Simulation summary

Formula	Case	Functional	Remark	Result
amorphous HfO2 with 6.7 OH per nm²	reaction [C6H5O3P]H* + HfCl4 → [C6H5O3P]HfCl3* + HCl at a full inhibitor layer of phenylphosphonic acid (bound by PhPO3H2 + OH* → PC6H5O3* + H* + H2O; 3.3 per nm²), less one molecule per cell,, 1.19 nm² cell, gas at 10 Pa	transition-state theory on ωB97M-V//r²SCAN+rVV10	not checked against measurements; one patch of a glass that a learned potential made; with estimated vibrations	log10 of the net turnover frequency in s⁻¹ at 150 °C, neglecting competing reactions 3.8; log10 of the net turnover frequency in s⁻¹ at 250 °C, neglecting competing reactions 4.1; log10 of the net turnover frequency in s⁻¹ at 350 °C, neglecting competing reactions 4.1
methylated amorphous SiO2 (a model of SiOCH), with 2.8 Si-CH3 and 1.4 OH per nm², carrying the product of O-H* + Mo(PhEt)2 → O-Mo(PhEt)(PhEt·H)*	reaction Mo(PhEt)(PhEt·H)* + H2 → MoH(PhEt)(PhEt·H)* + H* (with that H on an atom that held the fragment), supercell area 1.45 nm², p_gas = 10 Pa	transition-state theory on optB88-vdW//r²SCAN+rVV10	not checked against measurements; a by-product's leaving isn't counted; a lower path may exist; a product has no bond to the surface, and might desorb; one patch of a glass that a learned potential made; other bonds change too; the precursor's own reaction is doubtful; the product can fall back, so it assumes a further step that takes 1 s; the slab may have a lower form; with estimated vibrations	log10 of the net turnover frequency in s⁻¹ at 150 °C, neglecting competing reactions -11.3; log10 of the net turnover frequency in s⁻¹ at 250 °C, neglecting competing reactions -11.3; log10 of the net turnover frequency in s⁻¹ at 350 °C, neglecting competing reactions -11.4; log10 of the net turnover frequency in s⁻¹ at 450 °C, neglecting competing reactions -11.4
bare (110) face of tungsten	reaction HfCl4 → HfCl3* + Cl* at a full inhibitor layer of aniline (bound by aniline → C6H6N* + ½ H2; 2.7 per nm²), supercell area 1.48 nm², p_gas = 10 Pa	transition-state theory on r²SCAN+rVV10	not checked against measurements; from a constrained structure, not a true saddle; the product can fall back, so it assumes a further step that takes 1 s; the top may be a constrained point on the way into the layer; with estimated vibrations	log10 of the net turnover frequency in s⁻¹ at 150 °C, neglecting competing reactions 0.8; log10 of the net turnover frequency in s⁻¹ at 250 °C, neglecting competing reactions -2.1; log10 of the net turnover frequency in s⁻¹ at 350 °C, neglecting competing reactions -3.9
bare TiN(100)	reaction [C5H7O2]* + Mo(C6H6)2 → [C5H7O2]Mo(C6H6)* + C6H6 at a full inhibitor layer of acetylacetone (enol) (bound by Hacac → C5H7O2* + ½ H2; 3.4 per nm²), less one molecule per cell,, 1.78 nm² cell, gas at 10 Pa	transition-state theory on rev-vdW-DF2//r²SCAN+rVV10	not checked against measurements; a structure isn't fully relaxed; its electronic state is in doubt; the top may be a constrained point on the way into the layer; with estimated vibrations	log10 of the net turnover frequency in s⁻¹ at 150 °C, neglecting competing reactions -11.4; log10 of the net turnover frequency in s⁻¹ at 250 °C, neglecting competing reactions -9.2; log10 of the net turnover frequency in s⁻¹ at 350 °C, neglecting competing reactions -7.6
bare (0001) face of ruthenium	reaction HfCp(NMe2)3 → Hf(C5H5)(NMe2)2* + NMe2* (HfCp(NMe2)3 = (cyclopentadienyl)tris(dimethylamido)hafnium) at a full inhibitor layer of benzenethiol (bound by PhSH → C6H5S* + ½ H2; 1.9 per nm²), supercell area 1.57 nm², p_gas = 10 Pa	transition-state theory on rev-vdW-DF2//r²SCAN+rVV10	not checked against measurements; the inhibitors move aside, over an unknown barrier; the product can fall back, so it assumes a further step that takes 1 s; with estimated vibrations	log10 of the net turnover frequency in s⁻¹ at 150 °C, neglecting competing reactions -23.4; log10 of the net turnover frequency in s⁻¹ at 250 °C, neglecting competing reactions -22.4; log10 of the net turnover frequency in s⁻¹ at 350 °C, neglecting competing reactions -22.1
Mo native oxide, modeled as a-MoO3 with 4.1 OH/nm²	reaction O-[C4H12NSi]* + MoO2Cl2 → O-MoO2Cl* + [C4H12NSi]Cl at a full inhibitor layer of bis(dimethylamino)dimethylsilane (bound by SiMe2(NMe2)2 + H* → SiC4H12N* + C2H7N; 2.0 per nm²), less one molecule per cell,, supercell area 1.46 nm², p_gas = 10 Pa	transition-state theory on rev-vdW-DF2//r²SCAN+rVV10	not checked against measurements; one patch of a glass that a learned potential made; with estimated vibrations	log10 of the net turnover frequency in s⁻¹ at 250 °C, neglecting competing reactions -9.0; log10 of the net turnover frequency in s⁻¹ at 400 °C, neglecting competing reactions -7.1; log10 of the net turnover frequency in s⁻¹ at 550 °C, neglecting competing reactions -5.9
bare (110) face of molybdenum	reaction MoCl5 → MoCl4* + Cl* at a full inhibitor layer of (dimethylamino)dimethyl(3,3,3-trifluoropropyl)silane (bound by SiMe2(C2H4CF3)(NMe2) → SiC7H15NF3* + ½ H2; 2.0 per nm²), supercell area 1.54 nm², p_gas = 10 Pa	transition-state theory on optB88-vdW//r²SCAN+rVV10	not checked against measurements; from a constrained structure, not a true saddle; other bonds change too; the adsorbed precursor is ionized, so this holds only at about one per cell; the top may be a constrained point on the way into the layer; with estimated vibrations	log10 of the net turnover frequency in s⁻¹ at 250 °C, neglecting competing reactions 2.1; log10 of the net turnover frequency in s⁻¹ at 400 °C, neglecting competing reactions 3.9; log10 of the net turnover frequency in s⁻¹ at 550 °C, neglecting competing reactions 3.9
bare (111) face of copper	reaction Co(CO)3(NO) → Co(CO)3* + NO* at a full inhibitor layer of aniline (bound by aniline → C6H6N* + ½ H2; 5.4 per nm²), less one molecule per cell,, supercell area 1.48 nm², p_gas = 10 Pa	transition-state theory on optB88-vdW//r²SCAN+rVV10	not checked against measurements; from a constrained structure, not a true saddle; the product can fall back, so it assumes a further step that takes 1 s; the top may be a constrained point on the way into the layer; with estimated vibrations	log10 of the net turnover frequency in s⁻¹ at 150 °C, neglecting competing reactions -30.6; log10 of the net turnover frequency in s⁻¹ at 250 °C, neglecting competing reactions -27.2; log10 of the net turnover frequency in s⁻¹ at 350 °C, neglecting competing reactions -24.9
Si0.5Ge0.5(100), with OH on each dimer's Si and H on its Ge, on alternate sides of the row	reaction Ge-H* + Hf(NMe2)4 → Ge-Hf(NMe2)3* + HNMe2 (Hf(NMe2)4 = tetrakis(dimethylamido)hafnium), 1.22 nm² cell, gas at 10 Pa	transition-state theory on HSE06-D3(BJ)//r²SCAN+rVV10	r2SCAN+rVV10 missed its lab check on sticking probabilities; one random arrangement of the alloy; with estimated vibrations	log10 of the net turnover frequency in s⁻¹ at 150 °C, neglecting competing reactions -1.4; log10 of the net turnover frequency in s⁻¹ at 250 °C, neglecting competing reactions -2.4; log10 of the net turnover frequency in s⁻¹ at 350 °C, neglecting competing reactions -3.0; log10 of the net turnover frequency in s⁻¹ at 450 °C, neglecting competing reactions -3.5
non-crystalline InGaZnO4 with 6.9 surface OH groups per square nanometer	reaction Hf(OtBu)4 → Hf(OtBu)3* + OtBu* (with one of the surface's OH pulled off it and onto the Hf in the product's settled form; Hf(OtBu)4 = tetrakis(tert-butoxo)hafnium), supercell area 2.33 nm², p_gas = 10 Pa	transition-state theory on rev-vdW-DF2//r²SCAN+rVV10	this method missed its lab check on sticking probabilities; a lower path may exist; includes a rearrangement of the surface; one patch of a glass that a learned potential made; the adsorbed molecule has a nearly broken bond; the product can fall back, so it assumes a further step that takes 1 s; the slab has a lower form; with estimated vibrations	log10 of the net turnover frequency in s⁻¹ at 150 °C, neglecting competing reactions -11.0; log10 of the net turnover frequency in s⁻¹ at 250 °C, neglecting competing reactions -9.1; log10 of the net turnover frequency in s⁻¹ at 350 °C, neglecting competing reactions -8.9; log10 of the net turnover frequency in s⁻¹ at 450 °C, neglecting competing reactions -10.4
amorphous Al2O3 with 7.2 OH per nm²	reaction C6H15Si* + H2 → C6H16Si + H* at a full inhibitor layer of butyl(dimethylamino)dimethylsilane (bound by SiMe2(nBu)(NMe2) + H* → SiC6H15* + C2H7N; 2.7 per nm²), 1.11 nm² cell, gas at 10 Pa	transition-state theory on optB88-vdW//r²SCAN+rVV10	r2SCAN+rVV10 missed its lab check on layers' densities and losses; one patch of a glass that a learned potential made; the slab has a lower form; with estimated vibrations	log10 of the net turnover frequency in s⁻¹ at 150 °C, neglecting competing reactions -25.4; log10 of the net turnover frequency in s⁻¹ at 250 °C, neglecting competing reactions -20.1; log10 of the net turnover frequency in s⁻¹ at 350 °C, neglecting competing reactions -16.5; log10 of the net turnover frequency in s⁻¹ at 450 °C, neglecting competing reactions -13.8
non-crystalline Si3N4 with 4.3 surface NH2 and 4.3 surface NH per square nanometer	reaction N-H* + Ru(EtCp)2 → N-Ru(EtCp)* + EtCpH (Ru(EtCp)2 = bis(ethylcyclopentadienyl)ruthenium) at a full inhibitor layer of 1,2-ethanedithiol (bound by ethanedithiol + NH2* → C2H5S2* + NH3; 3.4 per nm²), supercell area 1.16 nm², p_gas = 10 Pa	transition-state theory on HSE06-D3(BJ)//r²SCAN+rVV10	not checked against measurements; an unconfirmed saddle; crowded by its periodic images; its edge-sharing tetrahedra may be unusually reactive; one patch of a glass that a learned potential made; the reference layer relaxed to a lower form; the separated products may be too high; the slab has a lower form; with estimated vibrations	log10 of the net turnover frequency in s⁻¹ at 150 °C, neglecting competing reactions -35.5; log10 of the net turnover frequency in s⁻¹ at 250 °C, neglecting competing reactions -29.0; log10 of the net turnover frequency in s⁻¹ at 350 °C, neglecting competing reactions -24.5